DFT results

formula & symmetry & case & method & remark & result \\
\hline
ordinary oxygen site in the vicinity of the interface of amorphous Al₂O₃ on amorphous InGa₃Zn₂O₈ & - & 1.2 Å into the amorphous Al2O3 from interface 2, total charge +1, reaction: O-H → H on another O, sought towards the channel's middle & r2SCAN & one path at one site in one model; the products have a lower arrangement; not checked against measurements & ETS − EFS 1.23 eV; energy change of the reaction (products minus reactants) -0.35 eV \\
pristine Cu(111) & - & butylamine adsorbed, 10 Pa gas pressure, 0.88 nm² cell & transition-state theory on optB88-vdW//r2SCAN+rVV10 & not checked against measurements & log10 of the equilibrium fractional coverage of the molecular (non-dissociated) precursor state at 250 °C, ignoring its reactions -3.4 \\
diffusion of subsurface C toward the stepped Ir(211) surface & - & initial state: most stable subsurface site down to 2.15 Å, final state: most stable surface site, 1.4 C atoms nm⁻² & r2SCAN+rVV10 + harmonic transition-state theory on rescaled rev-vdW-DF2 geometries and vibrations & - & log₁₀ rate constant (s⁻¹) at 200 °C 12.5; log₁₀ rate constant (s⁻¹) at 300 °C 12.6; log₁₀ rate constant (s⁻¹) at 400 °C 12.6 \\
single Ga atom on unsupported graphene with a six-carbon hole (one ring) functionalized with H, one per rim atom on all 6 rim atoms & - & - & rev-vdW-DF2 on r2SCAN+rVV10 geometries & not checked against measurements & penetration barrier through the sheet from the landing site 1.80 eV \\
Al5W & P6322 & W on Al's site, site of multiplicity 6 and symmetry .2. & RPBE + dilute-defect thermodynamics with r2SCAN vibrations & not checked against measurements & log₁₀ of the thermal-equilibrium defect concentration per lattice site at 400 °C at exact stoichiometry -13.1; base-10 logarithm of the equilibrium number of defects per lattice site at 400 °C in off-stoichiometric material with 0.2 at.% excess aluminum -19.9; base-10 logarithm of the equilibrium number of defects per lattice site at 400 °C in off-stoichiometric material with 0.2 at.% excess tungsten -4.6 \\
gas-phase protonolysis TS for Rh(CH₂CHCH₂)₃ + (CH₃)₂NNH₂ → Rh(CH₃N(CH₃)NH)(CH₂CHCH₂)₂ + CH₃CHCH₂ & - & on the S = 0 spin surface & ωB97X-D3(BJ) & - & imaginary frequency magnitude 1344 1/cm; overall charge on the first reactant's atoms by Hirshfeld (stockholder) partitioning 0.03 e \\
Ru(0001) (clean) vs. a-SiO₂ (4.1 OH nm⁻²) & - & initial uptake of (benzene)(1,3-cyclohexadiene)ruthenium after the inhibitor acetylacetone (enol) (100 Pa; a full layer wherever it stays), precursor partial pressure 10 Pa & transition-state theory on r2SCAN+rVV10 (no better than guessing on published processes) & this method missed its lab check on sticking probabilities; first steps on ideal surfaces, not a film's selectivity; one patch of a glass that a learned potential made; the limits are for a further step that takes 1 s or no time; the slab has a lower form; this approach missed its lab check on selectivity; uptake on Ru(0001) may be too high; uptake on SiO2 may be too low & log10 uptake-rate ratio, Ru(0001) over SiO₂, at 150 °C (lower bound) -6.2; log10 uptake-rate ratio, Ru(0001) over SiO₂, at 250 °C (lower bound) -5.0; log10 uptake-rate ratio, Ru(0001) over SiO₂, at 350 °C (lower bound) -4.1; log10(uptake rate on Ru(0001) / uptake rate on SiO₂) at 150 °C, upper limit -3.6; log10(uptake rate on Ru(0001) / uptake rate on SiO₂) at 250 °C, upper limit -0.2; log10(uptake rate on Ru(0001) / uptake rate on SiO₂) at 350 °C, upper limit 2.1 \\
gaseous HfCl3(StBu) & - & name: (tert-butanethiolato)trichlorohafnium & ωB97M-V//ωB97X-D3(BJ) & - & proportion of S 3p character in the vertically ionised molecular orbital 78 %; proportion of Hf 5d character in the vertically ionised molecular orbital 8 %; proportion of Cl 3p character in the vertically ionised molecular orbital 5 %; root-mean-square radius of the orbital emptied on vertical ionisation 1.7 Å \\
monoanion [PtCl(OH)₄(H₂O)]⁻ in water solution & - & octahedral structure, 2S + 1 = 1 & ωB97M-V/SMD//B3LYP-D4 with no outer waters & - & E(HOMO) -9.506 eV; lowest unoccupied molecular orbital (LUMO) energy (state may be diffuse) 0.213 eV; continuum solvation free energy ΔG_solv -321.3 kJ/mol; dipole moment about the center of mass 6.98 D \\
interstitial H in amorphous In-Ga-Zn oxide (In:Ga:Zn = 4:1:1) & - & 174-atom sample no. 4, Fermi level at the conduction band minimum, against ½H2 & HSE06 & a learned potential made the glass; not checked against measurements; the trap may ionise in a larger cell; includes a lasting rearrangement of the glass & formation energy of a hydroxyl with two nearby trapped electrons at the most stable site in charge state -1 0.22 eV \\
C₂H₅* → C₂H₄* + H* on Al/Ir-terminated IrAl(110) & - & - & r2SCAN+rVV10//rev-vdW-DF2 & the same calculation in rev-vdW-DF2 missed its lab check & activation energy from the adsorbed reactant 0.49 eV \\
clean (010) face of orthorhombic NiSi (Pnma, shortest axis b) & - & C atom (bonded to 2 C and O, and to Ni of the surface) of intact adsorbed hexafluoroacetylacetone (enol), areal coverage of 0.89 per square nanometer & PBEsol ΔSCF on r2SCAN+rVV10 geometries & its lab check passed, but had no case like this; the thin slab distorts; the surface is metastable, as it has a lower form & C 1s XPS peak position on a Fermi-referenced binding-energy scale calibrated with one measured line 286.28 eV \\
the gas-phase dissociative ionization e⁻ + HfCl2(OH) → HfCl2⁺ + OH + 2 e⁻ & - & - & ωB97M-V//ωB97X-D3(BJ) & not checked against measurements & reaction threshold energy from thermochemistry at 0 K 13.21 eV \\
gaseous BH3(SMe2) & - & name: (dimethyl sulfide)trihydridoboron & ωB97X-D3(BJ) & - & central atom–ligand distance d(B–H) 1.213 Å; distance between B and S 1.939 Å; smallest H–B–H valence angle 114 degrees; largest angle subtended at B by two H atoms 115 degrees; θ_min(H–B–S) 103 degrees; maximum bond angle θ(H-B-S) 105 degrees \\
H interstitial near the Si₃N₄–Si(001) interface & - & 2.1 Å into the Si from interface 1, bonded to 1 Si at charge +1, bonded to 1 Si at charge -1, Fermi level at the VBM of Si, against H2 molecules & r2SCAN & one site in one model; not checked against measurements & formation energy of the defect with charge q = 0 0.67 eV; formation energy of the defect with charge q = -1 1.73 eV \\
bare Ru(0001) & - & CF3COOH adsorbed, 1.01 nm² cell & transition-state theory on rev-vdW-DF2//r2SCAN+rVV10 & this method missed its lab check on desorption & Arrhenius desorption activation energy of the intact molecule at 250 °C 1.03 eV; log10 of the molecular desorption rate constant in s⁻¹ at 150 °C 6.0; log10 of the molecular desorption rate constant in s⁻¹ at 250 °C 8.3; log10 of the molecular desorption rate constant in s⁻¹ at 350 °C 9.9; log10 of the molecular desorption rate constant in s⁻¹ at 450 °C 11.0 \\
clean AlN(101̄0) surface & - & etch step *NH2 + *NH → *N + NH3(g) (NH3 forming from NH2 and a neighbouring NH; once the site has reacted with 3 HF), surface unit cell of 0.93 nm² & r2SCAN+rVV10 & the initial surface may have a lower form & zero-point correction to the activation barrier -0.15 eV; ZPE correction to ΔEr to the separated products -0.15 eV \\
gaseous Al(OAc)2⁻ & - & rearranged, anion of: bis(acetato)aluminium & ωB97M-V//ωB97X-D3(BJ) & - & spin multiplicity of the ground state 1 \\
pristine W(110) & - & reaction [C2H6N]* + Ru(EtCp)2 → EtCp* + [C2H6N]Ru(EtCp) (Ru(EtCp)2 = bis(ethylcyclopentadienyl)ruthenium) at a full inhibitor layer of bis(dimethylamino)dimethylsilane (bound by SiMe2(NMe2)2 → SiC4H12N* + C2H6N*; 1.3 per nm²), 10 Pa gas pressure, 1.48 nm² cell & transition-state theory on optB88-vdW//r2SCAN+rVV10 & not checked against measurements; from a constrained structure, not a true saddle; the final products' energy is unknown; with estimated vibrations & common logarithm of the net per-site reaction rate in s⁻¹ at 150 °C, competition from other reactions ignored -45.4; common logarithm of the net per-site reaction rate in s⁻¹ at 250 °C, competition from other reactions ignored -37.1; common logarithm of the net per-site reaction rate in s⁻¹ at 350 °C, competition from other reactions ignored -31.4 \\
H_i in a-In-Zn-O (In:Zn = 5:1) & - & 174-atom model no. 2, EF = E_CBM, chemical potential from ½H₂ & HISS & a learned potential made the glass; the activation energy is too high, to judge by measurements & sum of the lowest formation energy and the long-range migration barrier, charge +1 -0.09 eV \\
SiHF₃/Rh(111) adsorption system & - & - & RPBE//rev-vdW-DF2 & the same calculation in rev-vdW-DF2 missed its lab check; some starts fell apart, so it may be short-lived & adsorption energy E_ads (negative = bound) 0.14 eV; ΔEf (vs. HF(g), SiH₄(g), H₂(g)) -3.38 eV \\
Si-O cleavage in Si(OH)₃-OPO(OH)₂ (cluster model of PSG, water as reactant and solvent) & - & associative route in pure H₂O, 3 explicit waters in addition to the reactants & DLPNO-CCSD(T)/CBS//B3LYP-D4 plus ωB97M-V/SMD solvation & this method missed its lab check & ΔGRC relative to isolated reactants (T = 25 °C) -14.3 kJ/mol; ΔG of the first intermediate (adduct) vs. separated reactants at 25 °C 21.6 kJ/mol; relative free energy of the second transition structure (H transfer) at 25 °C, with the sum of the isolated reactants set to zero 34.4 kJ/mol; ΔG of the second intermediate vs. separated reactants (adduct, 25 °C) 26.5 kJ/mol; Gibbs free energy of TS3 (Si-O bond cleavage) relative to the separated reactants at 25 °C 26.6 kJ/mol; Gibbs energy ΔG of the post-reactive complex relative to the reactants at infinite separation (25 °C) -11.1 kJ/mol \\
HfO₂ (amorphous) & - & reaction Hf-O + HBr → Hf-Br + H-O of one molecule with one Hf-O bond, arithmetic mean across 3 typical bonds & r2SCAN on r2SCAN+rVV10 geometries & the same calculation in r2SCAN+rVV10 missed its lab check on reaction energies; a learned potential made the glass; the search is unsure in glasses with a metal; many such bonds gave no path; at some sites it includes a lasting rearrangement of the glass & energy of reaction from the separated gas molecule and glass, negative when energetically favored 2.67 eV \\
Mg_Al–O_N pair at the 180° (213̄0) domain wall in wurtzite AlN & - & IDB* structure, kink-kink separation 2.5 cells, kink-mediated wall motion using the existing kinks, charge q = 0, defect at (0.333, 0.667, 0) + (-0.333, 0.333, 0) in nonpolar-parent fractional coordinates, areal density 1/(82 Å²) on the wall & PBEsol on r2SCAN+rVV10 geometries & not checked against measurements & Ea for domain-wall motion past the defect (overall, easy direction) 1.148 eV; highest overall energy barrier for domain-wall motion past the defect in the harder direction 1.182 eV; domain-wall motion barrier without the defect, for the same wall area 0.940 eV \\